At the r2SCAN meta-GGA level, 193Ir Mössbauer spectroscopy of cubic Ir4 La1 Sc1 (space group F-43m, cubic) shows a quadrupole splitting ΔE_Q of Ir of -3.73 mm/s, a principal EFG component V_zz at the Ir site of -24.2 ×10²¹ V/m² and an EFG asymmetry (Ir) of 0.00.
According to r2SCAN meta-GGA, the 197Au Mössbauer spectrum of Ti5Au (space group Cmmm) has a quadrupole splitting ΔE_Q of Au of 0.78 mm/s, a principal EFG component V_zz at the Au site of 6.78 ×10²¹ V/m² and an EFG asymmetry (Au) of 0.70.
At the r2SCAN meta-GGA level, the 197Au Mössbauer spectrum of Mg4Au2Ga3 (space group P-1) shows a quadrupole splitting ΔE_Q of Au of 1.75 mm/s, a principal EFG component V_zz at the Au site of 14.4 ×10²¹ V/m² and an EFG asymmetry (Au) of 0.97.
According to r2SCAN meta-GGA, 197Au Mössbauer spectroscopy of orthorhombic Au1 Pd5 Zn6 (space group Cmmm, orthorhombic) has a quadrupole splitting ΔE_Q of Au of 1.61 mm/s, a principal EFG component V_zz at the Au site of 15.2 ×10²¹ V/m² and an EFG asymmetry (Au) of 0.01.
According to r2SCAN meta-GGA, 193Ir Mössbauer spectroscopy of tetragonal Co1 Ir1 Rh2 (space group I-4m2, tetragonal) has a quadrupole splitting ΔE_Q of Ir of 0.37 mm/s, a principal EFG component V_zz at the Ir site of 2.42 ×10²¹ V/m² and an EFG asymmetry (Ir) of 0.00.
According to r2SCAN meta-GGA, 197Au Mössbauer spectroscopy of tetragonal Au1 B2 Pt2 (space group I4/mmm, tetragonal) has a quadrupole splitting ΔE_Q of Au of 1.71 mm/s, a principal EFG component V_zz at the Au site of 16.1 ×10²¹ V/m² and an EFG asymmetry (Au) of 0.00.
At the r2SCAN meta-GGA level, 193Ir Mössbauer spectroscopy of tetragonal Al1 Ga1 Ir4 Sc2 (space group P4/mmm, tetragonal) shows a quadrupole splitting ΔE_Q of Ir of 0.14 mm/s, a principal EFG component V_zz at the Ir site of 0.79 ×10²¹ V/m² and an EFG asymmetry (Ir) of 0.98.
At the r2SCAN meta-GGA level, 197Au Mössbauer spectroscopy of tetragonal Au1 Pd3 Si4 Sr2 (space group P-4m2, tetragonal) shows a quadrupole splitting ΔE_Q of Au of 0.15 mm/s.